Relaxed structures from a DFT study of randomly placed F atoms on Al sites in Al (Fm-3m); 2.9 per 100 lattice sites

They can include metastable forms, forms that only their symmetry keeps from distorting, and reference structures, such as a clean host or a free molecule. Many lattices were held, and may come from another functional. Learned potentials proposed many of the starting structures, and made any amorphous part.

A periodic cell (202 Al and 6 F atoms), relaxed in PBEsol with the lattice free:
208
Lattice="4.0592 -10.027 10.098 3.9881 -8.0358 -12.1032 14.0601 6.0055 0.0485" pbc="T T T"
Al 14 -3.966 -10.17
Al 8.004 -6.003 -10.066
Al 12.075 -6.031 -10.058
Al 18.121 -4.041 -10.071
Al 16.08 -2.03 -10.053
Al 6.034 -7.966 -10.041
Al 10.033 -3.983 -10.035
F 15.226 -5.157 -9.158
Al 6.08 -10.04 -8.085
Al 10.004 -10.024 -8.116
Al 4.055 -7.993 -8.072
Al 8.063 -8.038 -8.077
Al 8.035 -4.022 -8.054
Al 12.093 -4.043 -8.066
Al 14.083 -2.054 -8.064
Al 12.022 -8.078 -8.038
Al 14.011 -6.163 -7.968
Al 6.014 -6.008 -8.034
Al 10.062 -6.013 -8.041
Al 18.089 -6.041 -8.046
Al 16.204 -3.949 -7.959
Al 16.061 -0.019 -8.025
Al 6.03 -12.051 -6.064
Al 10.047 -12.047 -6.05
Al 6.086 -8.033 -6.06
Al 8.052 -6.044 -6.053
Al 6.043 -4.05 -6.073
Al 8.054 -10.052 -6.046
Al 12.036 -10.067 -6.029
Al 14.055 -8.087 -5.979
Al 10.04 -8.048 -6.028
Al 18.084 -8.043 -6.002
Al 4.002 -6 -6.028
Al 12.042 -6.044 -6.001
Al 16.083 -6.032 -6.014
Al 14.088 -4.056 -6.043
Al 10.063 -4.024 -6.041
Al 18.147 -4.044 -6.023
Al 8.046 -2.021 -6.025
Al 12.07 -2.041 -6.029
Al 16.086 -1.983 -5.982
Al 14.088 -0.041 -5.978
Al 16.06 1.934 -5.977
Al 4.107 -8.093 -4.138
Al 6.066 -2.167 -4.097
Al 10.054 -14.05 -4.027
Al 12.061 -12.055 -4.002
Al 8.049 -12.05 -4.023
Al 16.069 -12.048 -4.006
Al 6.064 -10.061 -4.029
Al 14.066 -10.058 -3.994
Al 10.043 -10.043 -4.009
Al 18.091 -10.043 -3.999
Al 12.06 -8.059 -3.995
Al 8.042 -8.02 -4.006
Al 16.072 -8.042 -3.994
Al 20.089 -8.036 -3.985
Al 6.028 -6.016 -4.019
Al 10.059 -6.034 -4.01
Al 14.069 -6.035 -3.991
Al 18.082 -6.034 -3.989
Al 8.087 -4.051 -4.032
Al 3.988 -4.018 -4.02
Al 12.071 -4.011 -4.004
Al 16.08 -4.018 -3.992
Al 10.048 -2.021 -4.002
Al 14.056 -2.012 -3.992
Al 7.983 -0.025 -3.966
Al 12.046 -0.019 -3.998
Al 14.09 1.928 -3.989
F 16.957 -0.889 -3.105
F 4.834 -1.141 -2.963
Al 10.077 -16.054 -1.995
Al 8.057 -14.056 -2.006
Al 12.027 -14.004 -1.971
Al 16.058 -14.047 -2.022
Al 6.032 -12.037 -2.004
Al 10.037 -12.025 -1.988
Al 14.071 -12.033 -1.981
Al 18.088 -12.021 -2.009
Al 20.121 -10.058 -1.97
Al 8.026 -10.022 -1.989
Al 12.059 -10.045 -1.982
Al 16.081 -10.032 -1.985
Al 6.002 -7.994 -2.019
Al 10.05 -8.036 -1.983
Al 14.066 -8.045 -1.975
Al 18.094 -8.04 -1.97
Al 8.045 -6.012 -1.998
Al 12.051 -6.047 -1.983
Al 16.075 -6.033 -1.971
Al 14.03 -4.062 -1.96
Al 2.009 -4.02 -2.038
Al 6.085 -3.979 -1.997
Al 10.06 -4.006 -1.987
Al 18.056 -3.997 -1.984
Al 8.045 -1.993 -1.988
Al 12.051 -2.001 -1.955
Al 6.014 0.019 -1.952
Al 10.067 -0.004 -1.974
Al 14.066 -0.009 -1.987
Al 12.068 1.991 -1.976
Al 14.069 4.001 -1.966
Al 4.094 -5.882 -1.933
Al 15.948 -2.087 -1.909
F 3.068 -1.044 -1.205
F 7.303 1.19 -1.049
Al 8.052 -16.046 0.006
Al 10.054 -14.029 0.037
Al 8.035 -12.037 0.023
Al 12.073 -12.023 0.049
Al 16.082 -12.033 0.018
Al 6.011 -10.011 -0.007
Al 10.054 -10.042 0.039
Al 14.082 -10.032 0.046
Al 18.106 -10.048 0.048
Al 3.991 -8.005 -0.027
Al 8.041 -8.027 0.025
Al 12.061 -8.042 0.047
Al 6.079 -6.002 0.03
Al 10.058 -6.035 0.04
Al 4.113 -3.978 0.038
Al 8.076 -3.99 0.028
Al 2.156 -2.098 -0.002
Al 6.098 -1.951 0.035
Al 0.044 -0.018 -0.013
Al 16.084 -0.013 0.043
Al 10.121 2.008 0.038
Al 12.075 3.996 0.042
Al 16.093 -8.046 0.054
Al 20.102 -8.043 0.051
Al 14.073 -6.047 0.059
Al 18.077 -6.03 0.052
Al 12.08 -4.061 0.064
Al 16.056 -4.048 0.069
Al 10.132 -2.057 0.064
Al 14.035 -2.022 0.085
Al 8.245 -0.054 0.127
Al 12.098 0.025 0.083
Al 14.042 1.999 0.093
Al 5.936 2.097 0.105
F 3.177 -1.076 1.178
Al 8.049 -14.043 2.033
Al 6.034 -12.051 2.03
Al 10.07 -12.045 2.048
Al 8.038 -10.035 2.025
Al 6.025 -8.013 2
Al 4.035 -6.004 2.006
Al 8.054 -5.995 2.042
Al 2.061 -4.025 2.021
Al 6.038 -3.953 2.036
Al 18.063 -4.022 2.046
Al 6.058 0.041 1.999
Al 14.107 -12.034 2.067
Al 16.122 -10.053 2.088
Al 12.07 -10.042 2.073
Al 10.052 -8.034 2.061
Al 14.084 -8.047 2.077
Al 18.098 -8.044 2.082
Al 12.071 -6.057 2.084
Al 16.076 -6.051 2.074
Al 10.075 -4.04 2.082
Al 14.075 -4.048 2.085
Al 8.096 -2.017 2.063
Al 12.099 -2.046 2.097
Al 16.062 -2.007 2.059
Al 10.156 -0.033 2.106
Al 14.042 0.033 2.077
Al 8.046 -12.049 4.035
Al 5.984 -10.012 3.974
Al 4.003 -8.012 4.01
Al 8.028 -7.988 4.022
Al 6.034 -5.99 4.017
Al 4.046 -3.961 3.992
Al 10.038 -10.064 4.075
Al 14.088 -10.049 4.093
Al 12.055 -8.065 4.105
Al 16.086 -8.051 4.116
Al 14.079 -6.055 4.103
Al 10.06 -6.045 4.09
Al 18.089 -6.041 4.093
Al 12.078 -4.065 4.114
Al 8.06 -4.02 4.066
Al 16.082 -4.038 4.083
Al 10.084 -2.046 4.098
Al 14.089 -2.033 4.09
Al 12.1 -0.022 4.093
Al 16.09 -0.018 4.074
Al 7.898 -9.946 5.93
Al 6.007 -12.044 6.013
Al 5.992 -7.953 6.014
Al 4.021 -5.979 6.027
Al 10.053 -8.067 6.101
Al 16.106 -6.064 6.121
Al 8.06 -6.044 6.093
Al 10.068 -4.038 6.101
Al 14.083 -4.046 6.115
Al 18.064 -4.008 6.087
Al 12.088 -2.018 6.091
Al 16.092 -2.022 6.101
Al 14.031 -8.071 6.153
Al 12.062 -6.097 6.156
Al 6.012 -9.929 7.993
Al 4.018 -8 8.061
Al 8.099 -8.041 8.137
Al 14.054 -6.09 8.118
Al 10.08 -6.019 8.109
Al 16.095 -4.051 8.129

A periodic cell (202 Al and 6 F atoms), relaxed in PBEsol with the lattice free:
208
Lattice="4.0867 -8.0114 -12.0477 -12.0721 4.0717 -8.0131 8.0474 12.0571 -4.0849" pbc="T T T"
Al -1.964 4.1 -22.124
Al 0.056 6.095 -22.138
Al -5.961 -1.956 -20.086
Al -3.946 0.064 -20.093
Al -1.906 2.051 -20.14
Al -3.957 4.065 -20.1
Al 0.101 4.063 -20.126
Al -1.946 6.082 -20.114
Al 2.093 6.074 -20.145
Al 0.048 8.067 -20.144
Al -5.981 -3.974 -18.065
Al -8.004 -1.948 -18.081
Al -4.006 -1.936 -18.059
Al -1.978 0.036 -18.066
Al -5.992 0.063 -18.087
Al 0.111 2.034 -18.123
Al 4.143 2.04 -18.075
Al -3.954 2.058 -18.092
Al 6.12 4.038 -18.113
Al -1.926 4.057 -18.127
Al 2.095 4.102 -18.07
Al -3.963 6.071 -18.111
Al 0.075 6.079 -18.11
Al 4.098 6.077 -18.126
Al -1.955 8.077 -18.112
Al 2.056 8.077 -18.122
Al 0.003 10.053 -18.147
Al -1.972 12.101 -18.141
Al 2.097 -2.034 -16.154
Al 0.09 -4.059 -16.139
Al -6.017 -1.989 -16.085
Al -1.968 -1.971 -16.052
Al -8.032 0.045 -16.081
Al 0.07 0.007 -16.101
Al 4.093 0.008 -16.112
Al -3.981 0.05 -16.055
Al -5.974 2.029 -16.051
Al 2.081 2.035 -16.101
Al 6.115 2.02 -16.106
Al -1.903 2.073 -16.131
Al 8.102 4.03 -16.116
Al -3.946 4.08 -16.126
Al 0.085 4.077 -16.109
Al 4.088 4.054 -16.104
Al -6.003 6.052 -16.095
Al -1.941 6.093 -16.116
Al 2.086 6.128 -16.069
Al 6.094 6.058 -16.125
Al -3.987 8.071 -16.127
Al 0.099 8.108 -16.075
Al 4.069 8.087 -16.135
Al -1.97 10.087 -16.129
Al 2.02 10.088 -16.1
Al -3.996 -3.954 -16.023
Al -3.841 2.126 -14.154
Al -1.943 -3.994 -14.058
Al 2.1 -4.031 -14.129
Al 0.097 -2.009 -14.122
Al 4.106 -1.982 -14.078
Al -6.067 -0.088 -14.106
Al 2.085 0 -14.109
Al 6.103 0.015 -14.091
Al -1.934 0.052 -14.08
Al 0.081 2.041 -14.108
Al 4.089 2.018 -14.102
Al 8.102 2.017 -14.107
Al -5.977 4.02 -14.072
Al 2.08 4.044 -14.109
Al 6.084 4.044 -14.109
Al 10.112 4.025 -14.127
Al -1.906 4.124 -14.105
Al -3.992 6.038 -14.126
Al 0.112 6.116 -14.105
Al 4.065 6.057 -14.115
Al 8.095 6.055 -14.136
Al -6.015 8.065 -14.109
Al -1.964 8.077 -14.142
Al 6.069 8.09 -14.148
Al -3.995 10.088 -14.134
Al -0.033 10.079 -14.051
Al -1.983 12.044 -14.054
Al 0.05 -6.016 -14.045
Al -3.978 -1.958 -14.035
Al -8.002 2.038 -14.039
F 2.955 8.974 -13.263
F -4.853 0.922 -12.938
Al -3.988 8.006 -12.186
Al 2.074 -6.01 -12.075
Al 0.053 -3.974 -12.077
Al 4.075 -4.003 -12.079
Al 2.077 -2.001 -12.088
Al 6.104 -1.992 -12.079
Al -1.925 -1.935 -12.122
Al 0.078 0.023 -12.1
Al 4.078 0.009 -12.074
Al -1.955 2.037 -12.09
Al 2.065 2.019 -12.099
Al 6.086 2.018 -12.086
Al -3.985 4.041 -12.096
Al 0.047 4.041 -12.114
Al 4.072 4.025 -12.095
Al 8.113 4.01 -12.112
Al -8.059 4.077 -12.057
Al -6.029 6.044 -12.097
Al 6.116 6.008 -12.099
Al 10.097 6.021 -12.137
Al -1.968 6.091 -12.092
Al 2.038 6.07 -12.108
Al 4.126 7.955 -12.069
Al 8.096 8.045 -12.139
Al -0.007 8.076 -12.085
Al -6.036 10.082 -12.119
Al -4.015 12.142 -12.144
Al 0.012 12.132 -12.077
Al -2.017 14.108 -12.105
Al -8.003 0.041 -12.03
Al -10.011 2.024 -12.015
Al 1.923 10.123 -12.05
Al -6.076 2.114 -11.937
F -2.904 9.262 -11.392
Al -3.942 -1.821 -10.275
Al -3.978 6.102 -10.161
Al -4.009 10.203 -10.212
Al 2.049 -3.996 -10.066
Al 0.044 -1.974 -10.059
Al 4.079 -2.003 -10.066
Al 2.05 0.013 -10.065
Al 6.082 -0.011 -10.063
Al -1.966 0.051 -10.132
Al -3.978 2.009 -10.073
Al 0.048 2.024 -10.087
Al 4.037 2.007 -10.059
Al 6.083 3.999 -10.085
Al -6.038 4.093 -10.056
Al -1.947 4.052 -10.13
Al 2.026 4.057 -10.104
Al 4.071 6.01 -10.077
Al 8.105 6.013 -10.107
Al -8.041 6.087 -10.067
Al -0.012 6.102 -10.091
Al 6.102 8.021 -10.1
Al -5.993 8.091 -10.098
Al 2.041 8.053 -10.108
Al 4.049 10.026 -10.136
Al -8.03 10.091 -10.061
Al -0.02 10.081 -10.068
Al -2 12.106 -10.095
Al 2.015 12.078 -10.099
Al 0.009 14.093 -10.114
Al -6.011 0.076 -9.979
Al -10.047 4.069 -10.037
Al -8.008 2.057 -9.948
F -2.934 8.995 -9.067
Al -3.982 4.091 -8.25
Al -2.01 6.091 -8.159
Al -2.004 -2.01 -8.088
Al -4.009 -0.028 -8.065
Al -1.977 1.992 -8.073
Al 0.033 4.012 -8.088
Al 4.047 4.006 -8.086
Al 2.023 6.035 -8.086
Al 6.069 6.006 -8.083
Al 4.041 8.033 -8.097
Al 8.097 8.028 -8.109
Al 0.013 8.059 -8.094
Al 6.055 10.012 -8.114
Al 2.025 10.051 -8.103
Al 4.012 11.975 -8.065
Al 0.06 12.124 -8.055
Al 2.049 -2.004 -8.048
Al 0 0.039 -8.041
Al 4.058 -0.024 -8.042
Al 1.988 2.011 -8.025
Al -8.061 4.048 -8.025
Al -6.079 6.021 -8.047
Al -4.124 7.928 -7.985
Al -1.852 10.166 -7.972
F -5.129 2.896 -7.176
Al -2.08 4.066 -6.245
Al 0.044 -2.031 -6.051
Al -1.95 -0.06 -6.051
Al 4.046 1.984 -6.071
Al 2.03 3.99 -6.065
Al -4.071 5.981 -6.056
Al -0.001 6.007 -6.08
Al 4.025 6.003 -6.087
Al -2 8.033 -6.069
Al 2.008 8.026 -6.092
Al 6.038 8.024 -6.109
Al 4.019 10.005 -6.076
Al 8.06 10.048 -6.126
Al 6.034 11.996 -6.063
Al 1.996 0.015 -6.05
Al -3.946 1.859 -5.991
Al -6.161 4.077 -5.964
F -0.896 2.876 -5.185
Al 0.03 -0.029 -4.053
Al 2.017 2.002 -4.071
Al 4.055 4.001 -4.064
Al 2.051 6.049 -4.064
Al 4.039 8.016 -4.073
Al 6.041 10.021 -4.078
Al -2.045 1.848 -3.954
Al -6.013 2.029 -4.02
Al 0.126 4.076 -3.998
Al 0.018 2.003 -2.041
Al 2.052 4.018 -2.012
Al 0.003 -0.004 -0.013

A periodic cell (202 Al and 6 F atoms), relaxed in PBEsol with the lattice free:
208
Lattice="0.087 8.0864 12.0647 -0.0259 -12.0981 8.0219 16.0508 0.0776 0.0645" pbc="T T T"
Al 4.011 0.012 0.036
Al 8.035 -1.961 2.029
Al 12.031 -1.96 2.038
Al 1.975 -0.04 1.977
Al 6.03 0.049 2.027
Al 10.032 0.062 2.035
Al 16.03 -1.973 2.122
Al 14.029 -0.004 2.109
F 3.074 -1.09 3.027
Al 4.113 -4.096 3.902
Al 14.025 -5.953 4.047
Al 0.013 -4.004 3.995
Al 8.035 -3.982 4.04
Al 11.945 -3.993 3.964
Al 6.06 -1.975 4.022
Al 2.038 1.999 4.006
Al 9.971 -6.012 4.061
Al 10.044 -1.945 4.06
Al 4.116 0.044 4.08
Al 16.055 0.009 4.091
Al 8.066 0.062 4.065
Al 12.059 0.068 4.077
Al 6.094 2.062 4.071
Al 10.067 2.072 4.059
Al 14.098 2.073 4.069
F 2.959 -2.887 4.832
F 13.199 -2.818 4.95
Al 10.034 -8.016 6.046
Al 14.035 -8.044 6.029
Al 0.027 -6.161 5.999
Al 4.037 -5.973 6.021
Al 12.054 -5.972 6.041
Al 6.043 -3.968 6.023
Al 10.06 -3.941 6.048
Al 0.045 -2.017 5.995
Al 2.049 0.037 6.038
Al 0.044 2.018 6.021
Al 2.062 4.045 6.034
Al 2.118 -8.019 6.056
Al 6.013 -8.021 6.058
Al 8.033 -6.003 6.055
Al 1.935 -4.093 6.085
Al 14.182 -4.068 6.142
Al 8.055 -1.956 6.05
Al 4.127 -1.849 6.118
Al 11.998 -1.823 6.142
Al 6.127 0.093 6.098
Al 10.036 0.106 6.098
Al 14.076 0.088 6.079
Al 4.106 2.039 6.09
Al 8.093 2.098 6.091
Al 12.073 2.09 6.085
Al 6.118 4.094 6.101
Al 14.097 4.107 6.08
Al 8 -12.046 8.049
Al 1.966 -10.108 7.985
Al 16.02 -8.076 8.021
Al 12.035 -8.015 8.05
Al 6.051 -5.968 8.025
Al 10.054 -5.99 8.04
Al 8.06 -3.97 8.041
Al 12.09 -3.97 8.028
Al 4.043 -3.942 7.985
Al 2.034 -2.011 8.016
Al 0.047 0.005 8.026
Al 2.08 2.049 8.027
Al 0.068 4.055 8.009
Al 13.983 -10.064 8.082
Al 5.992 -10.027 8.06
Al 10.009 -10.024 8.05
Al 4.03 -8.001 8.1
Al 8.014 -8.011 8.062
Al 2.027 -6.059 8.075
Al 14.079 -6.045 8.098
Al 0.025 -4.069 8.072
Al 6.097 -1.942 8.074
Al 10.039 -1.943 8.089
Al 14.09 -1.948 8.064
Al 4.093 0.07 8.112
Al 8.081 0.07 8.084
Al 12.068 0.106 8.109
Al 6.109 2.083 8.104
Al 10.092 2.104 8.101
Al 14.096 2.087 8.08
Al 4.09 4.08 8.065
Al 8.095 4.109 8.104
Al 12.096 4.097 8.093
Al 1.884 -8.142 9.974
Al 0.013 -6.076 10.036
Al 4.099 -5.886 9.989
Al 2.048 -4.004 10.039
Al 6.083 -3.958 10.042
Al 10.055 -3.996 10.046
Al 0.043 -2.017 10.016
Al 4.062 -1.978 10.047
Al 12.056 -1.991 10.037
Al 2.049 0.019 10.036
Al 0.096 2.043 9.988
Al 2.096 4.084 10.033
Al 14.126 4.151 10.048
Al 0.085 6.076 10.031
Al 16.003 -10.072 10.077
Al 3.978 -10.039 10.079
Al 8.006 -10.029 10.073
Al 12.023 -10.027 10.07
Al 6.007 -8.002 10.084
Al 10.034 -8.006 10.056
Al 14.041 -8.025 10.068
Al 8.043 -5.999 10.05
Al 12.052 -5.99 10.058
Al 14.066 -3.963 10.09
Al 8.065 -1.957 10.078
Al 6.092 0.053 10.092
Al 10.068 0.057 10.069
Al 14.104 0.071 10.084
Al 4.09 2.09 10.083
Al 8.106 2.079 10.087
Al 12.117 2.073 10.124
Al 6.085 4.107 10.08
Al 10.111 4.09 10.108
Al 4.096 6.11 10.065
Al 8.086 6.112 10.101
Al 12.103 6.105 10.091
F 2.896 -6.92 11.184
Al 0.009 -8.084 12.037
Al 0.098 -4.083 12.015
Al 2.056 -1.991 12.04
Al 12.034 -0.07 12.014
Al 0.067 0.027 12.031
Al 2.1 2.04 12.042
Al 14.219 2.182 12.027
Al 0.097 4.097 12.003
Al 8.05 -8.008 12.073
Al 12.051 -8.004 12.079
Al 6.042 -6.009 12.068
Al 10.055 -5.989 12.075
Al 14.061 -5.988 12.079
Al 4.036 -3.994 12.069
Al 8.05 -3.989 12.075
Al 12.066 -3.986 12.072
Al 6.04 -1.994 12.083
Al 10.048 -2.004 12.062
Al 14.123 -1.969 12.092
Al 4.088 0.025 12.058
Al 8.09 0.055 12.083
Al 10.117 2.045 12.103
Al 6.103 2.082 12.074
Al 4.095 4.131 12.113
Al 8.105 4.095 12.077
Al 12.117 4.073 12.106
Al 2.102 6.096 12.069
Al 6.069 6.122 12.128
Al 10.119 6.112 12.1
Al 14.12 6.123 12.114
Al 12.108 8.128 12.104
Al 16.095 8.109 12.129
Al 4.109 -8.087 12.18
F 13.251 0.932 13.218
Al 0.1 -6.058 13.977
Al 2.072 0.025 14.046
Al 4.113 2.036 14.039
Al 0.075 2.063 14.011
Al 2.064 4.047 14.024
Al 10.059 -7.993 14.097
Al 4.035 -5.994 14.085
Al 8.057 -5.977 14.097
Al 12.07 -5.978 14.096
Al 2.032 -3.985 14.061
Al 6.054 -3.979 14.092
Al 10.082 -3.969 14.091
Al 14.09 -3.972 14.074
Al 4.022 -1.967 14.113
Al 8.08 -1.981 14.086
Al 12.101 -1.966 14.087
Al 16.076 -1.909 14.064
Al 6.098 0.028 14.069
Al 10.099 0.045 14.088
Al 8.088 2.083 14.076
Al 6.101 4.125 14.068
Al 10.051 4.105 14.076
Al 14.099 4.122 14.095
Al 12.014 2.113 14.181
Al 15.96 0.141 15.907
Al 0.06 -4.02 16.022
Al 2.05 -6.018 16.053
Al 6.039 -5.965 16.087
Al 10.07 -5.983 16.116
Al 14.117 -5.953 16.077
Al 8.076 -3.978 16.101
Al 12.086 -3.969 16.102
Al 4.008 -3.938 16.08
Al 6.088 -1.973 16.105
Al 10.094 -1.962 16.109
Al 14.094 -1.911 16.065
Al 4.099 0.027 16.078
Al 8.106 0.043 16.105
Al 12.109 0.061 16.112
Al 6.131 2.029 16.088
Al 2.076 2.053 16.078
F 1.165 -1.084 16.899
Al 2.054 -4.003 18.049
Al 6.082 -3.973 18.106
Al 10.084 -3.966 18.115
Al 14.06 -3.979 18.106
Al 4.091 -1.983 18.107
Al 12.092 -1.952 18.118
Al 8.095 -1.946 18.116
Al 16.035 -2.049 18.154
